formula & symmetry & case & method & remark & DOS within ~0.4 eV of E$_F$ [states/eV per atom] \\
\hline
Pt3CuAl4 & R3 & Si substituting for Al (next to 1 Cu and 6 Pt), 1 in 16 & PBEsol & - & 0.250 \\
Pd2GeSi & P4mm & Ga substituting for Ge, 1 in 8 & r²SCAN+rVV10 & - & 0.196 \\
NbCu2 & Fd-3m & neutral Cu vacancy, 24-atom cell & PBEsol & - & 1.263 \\
Nb$_2$CN & Imm2 & - & LDA & - & 0.501 \\
orthorhombic platinum monosilicide & Pnma & silicon-site antimony ($\mathrm{Sb_{Si}}$), 6.25% Sb-doped & LDA & - & 0.261 \\
Zn$_3$Al$_5$ & P2/m & zinc-site gallium ($\mathrm{Ga_{Zn}}$) (next to 8 Al and 4 Zn), substitution level 1/12 & LDA & doubtful: the k-mesh, or the interpolation on it, may be too coarse & 0.331 \\
A15 Zr$_3$Sn & - & tin-site germanium ($\mathrm{Ge_{Sn}}$), substitution level 1/8 & PBEsol & - & 1.261 \\
1T-lithium titanium disulfide & P$\bar{3}$m1 & - & PBEsol & - & 0.445 \\
Zr3CN2 & P-3m1 & - & PBEsol & - & 0.304 \\
InAlPSb & R3m & neutral aluminum antisite on the antimony site ($\mathrm{Al_{Sb}}$), cell size N$_{atoms}$ = 28 & AM05 & - & 0.327 \\
VSnSe$_3$S & - & freestanding sheet & PBE & doubtful: the average over energy may be far from the value at the Fermi level itself, and can even change the other way & 0.471 \\
titanium monosilicide & Cmmm & silicon-site arsenic ($\mathrm{As_{Si}}$), biaxial ε$_∥$ = +0.8% on (010), doping level 1/16 & optB88-vdW & - & 0.612 \\
Ta$_5$NbN$_6$ & Cm & - & LDA & doubtful & 0.122 \\
WMoGeSi$_3$ & Cm & germanium-site arsenic ($\mathrm{As_{Ge}}$), 16.7% As-doped & PBEsol & - & 0.170 \\
4H hexagonal metallic silver & - & substitutional platinum impurity ($\mathrm{Pt_{Ag}}$) (site 2 of 2), substitution level 1/36 & PBE & - & 0.298 \\
body-centered cubic elemental tantalum & - & substitutional tungsten impurity ($\mathrm{W_{Ta}}$), substitution level 1/32 & PBEsol & - & 1.230 \\
SnPt4Se10 & C2/m & - & PBE+D3(BJ) & - & 0.227 \\
Ga$_3$AlN$_2$P$_2$ & P3m1 & nitrogen-site carbon ($\mathrm{C_{N}}$) (next to 1 Al and 3 Ga), substitution level 1/8 & PBEsol & - & 0.101 \\
InTe & Fm-3m & Br substituting for Te, 1 in 16 & PBE & - & 0.481 \\
AlB2-type titanium diboride & - & neutral boron vacancy defect ($\mathrm{v_{B}}$), cell size N$_{atoms}$ = 24 & PBE & - & 0.271 \\
NbW$_3$Te$_8$ & Pm & niobium-site vanadium, substitution level 1/4 & PBE+D3(BJ) & - & 0.314 \\
PtPd$_3$Ge$_4$ & Cmc2$_1$ & - & PBEsol & - & 0.280 \\
Re$_3$MoO$_{12}$ & P4/mmm & - & r2SCAN & - & 0.208 \\
W$_4$Ge$_3$Si$_5$ & Pm & - & PBE & - & 0.174 \\